Q: What does HSE06 hybrid DFT give for Au_{i} migration in Ge (path: the lowest for long-range travel, charge +1) (remark: an unconfirmed saddle; the same calculation in r2SCAN missed its lab check)?
A: The one third of the trace of the saddle's elastic dipole less the ground state's orientation average (positive if expansive) is -1.2 eV.